According to PBE0-D3(BJ)/SMD//B3LYP-D4, the attack of NH2O⁻ on Si(OH)2F-CH2SiH3 (a cluster representing SiC or SiCO) with Si–C cleavage in water (3 further explicit waters, etchant at 1 mol/L, a second alternative to the lowest path found, direct path with no adduct) (remark: this method missed its lab check) has a free energy of activation ΔG_act (25 °C, max. rise from reactants or any prior minimum) of 146.1 kJ mol⁻¹. At the PBE0-D3(BJ)/SMD//B3LYP-D4 level, the oxidation of the Si–Ge bond in the SiGe cluster model SiH2(GeH3)-GeH3 by HO2⁻ in water (2 additional explicit water molecules, 1 M etchant, stepwise oxidation, alternative to the lowest pathway found) (remark: this method missed its lab check; rough, as a constrained structure stands in for a saddle; ωB97M-V's barriers for Ge and SiGe are far above those from measured etch rates) shows a free energy of activation ΔG_act (25 °C, max. rise from reactants or any prior minimum) of 64.9 kJ mol⁻¹. At the ωB97M-V/C-PCM//B3LYP-D4 level, Sn–O bond cleavage in Sn(OH)3-OSn(OH)3 (a cluster model of SnO2) by HF in aqueous solution (2 additional explicit waters, etchant concentration 1 mol L⁻¹, via initial coordination of the entering ligand to the metal, not the lowest route located) (remark: this method missed its lab check; the metal has fewer neighbors than in many solids, so may react far more easily than its film; the metal may hold too few waters; ωB97M-V's barriers on metals are below measured ones; forms with a further bridge, which can be much lower, were left out) shows a free energy of activation ΔG_act (25 °C, max. rise from reactants or any prior minimum) of 47.5 kJ mol⁻¹. According to r2SCAN-D4/SMD//B3LYP-D4, the aqueous reaction SiF3-NHSiH3 + OH⁻ (Si–N scission, SiN_x cluster model) (1 M etchant, 6 more waters treated explicitly, associative channel) (remark: this method missed its lab check; ωB97M-V's Si-N barriers are far below those from measured etch rates) has a free energy of activation ΔG_act (25 °C, max. rise from reactants or any prior minimum) of 55.0 kJ mol⁻¹ and a log10(k_Eyring/s⁻¹) per bond at 25 °C with 1 mol/L etchant of 3.2. At the PBE0-D3(BJ)/SMD//B3LYP-D4 level, hydrolytic cleavage of the molybdenum–oxygen bond of the MoO3 model compound MoO2(OH)-OMoO2OH by H3O⁺ in aqueous acid (extra explicit H2O: 4, etchant: 1 mol/L, reaction type: hydrolysis) (remark: this method missed its lab check; the metal has fewer neighbors than in many solids, so may react far more easily than its film; the metal may hold too few waters; ωB97M-V's barriers on metals are below measured ones; forms with a further bridge, which can be much lower, were left out) shows a free energy of activation ΔG_act (25 °C, max. rise from reactants or any prior minimum) of 65.5 kJ mol⁻¹ and a log10(k_Eyring/s⁻¹) per bond at 25 °C with 1 mol/L etchant of 1.3. At the PBE0-D3(BJ)/SMD//B3LYP-D4 level, the aqueous cleavage of the Zn-O bond of Zn(OH)(H2O)2-OSn(OH)3 (a cluster model of an oxide of In, Ga, Zn or Sn, such as IGZO or ITO) by water (3 further explicit waters, in pure water, hydrolysis) (remark: this method missed its lab check; the metal has fewer neighbors than in many solids, so may react far more easily than its film; the metal may hold too few waters; ωB97M-V's barriers on metals are below measured ones; forms with a further bridge, which can be much lower, were left out) shows a free energy of activation ΔG_act (25 °C, max. rise from reactants or any prior minimum) of 36.0 kJ mol⁻¹ and a log10 of the reaction rate per bond in 1/s from the Eyring equation for pure water at 25 °C of 6.5. At the r2SCAN-D4/SMD//B3LYP-D4 level, HF attack, with H3O⁺, on the Si-Si bond of SiH(OH)-Si in water, at an edge site of a ten-atom Si cluster capped with H that models a Si(100) surface (3 further explicit waters, etchant at 1 mol/L, its parts already together, a second alternative to the lowest path found, direct path with no adduct) (remark: this method missed its lab check) shows a free energy of activation ΔG_act (25 °C, max. rise from reactants or any prior minimum) of 107.0 kJ mol⁻¹. According to LC-ωPBE-D3(BJ)/SMD//B3LYP-D4, the aqueous cleavage of the Si-Si bond of SiH2(OH)-SiH3 (a cluster model of silicon) by HF with H3O⁺ (3 further explicit waters, etchant at 1 mol/L, its parts already together, an alternative to the lowest path found, associative path) (remark: this method missed its lab check) has a free energy of activation ΔG_act (25 °C, max. rise from reactants or any prior minimum) of 119.0 kJ mol⁻¹.